DFT results

| Formula | Symmetry | Case | Functional | Result |
|---|---|---|---|---|
| trirutile Al₂TeO₆ | - | - | DFT-r2SCAN | aluminum phonon band centre 417 cm^-1; tellurium phonon band centre 275 cm^-1; oxygen phonon band centre 529 cm^-1 |
| Ba₂Si₃O₈ (dibarium trisilicate) | P2₁/c | - | DFT-r2SCAN | square root of the a-axis mean-square displacement of O at 298 K 0.115 Å; rms displacement of O along the b axis at 298 K 0.110 Å; rms thermal displacement of O atoms parallel to c at 298 K 0.104 Å |
| BaLa2Ge2S8 | Cc | - | DFT-r2SCAN | powder d_eff 4.36 pm/V; maximum second-order NLO coefficient d for co-polarized fundamental and SH waves 8.65 pm/V; Miller coefficient 0.057 pm/V |
| Sr2Pt2Cu | Immm | - | DFT-r2SCAN | ω_p (E ∥ a) 4.1 eV; b-axis plasma energy 5.0 eV; plasma frequency ω_p along c 3.2 eV |
| SrMg₂V₂O₈ | I4₁cd | T/K = 600 | DFT-r2SCAN | third-order force as a percentage of the second-order force for classical thermal displacements 20; four-phonon share of heat-carrying phonon scattering in per cent 17; wave-like tunneling share of κ_L in percent 66 |
| LaMn2GeP | I4mm | Mn 2p core level, reference: ferromagnetic MnP, in space group 62 | DFT-r2SCAN | core-electron binding energy (CEBE) measured from the Fermi level 638.81 eV; XPS binding energy shift 0.11 eV; initial-state component of the XPS chemical shift -0.13 eV; core-hole screening contribution to the binding energy shift 0.25 eV |
| CaMo₂O₄ | Fd3̄m | - | r2SCAN+U | phonon cutoff frequency 615 cm^-1; frequency of the highest longitudinal optical (LO) mode at the Γ point 615 cm^-1; average phonon frequency ⟨ω⟩ 340 cm^-1; Debye temperature Θ_D based on the mean phonon frequency ⟨ω⟩ 653 K; largest phonon DOS gap 38 cm^-1; ZPVE 63.3 meV/atom |
| BaSn3 | P63/mmc | - | DFT-r2SCAN | vibrational free energy at 50 K 13 meV/atom; vibrational free energy at 100 K 4 meV/atom; vibrational free energy at 200 K -31 meV/atom; vibrational free energy at 298 K -77 meV/atom; vibrational free energy at 600 K -264 meV/atom; vibrational free energy at 1000 K -573 meV/atom |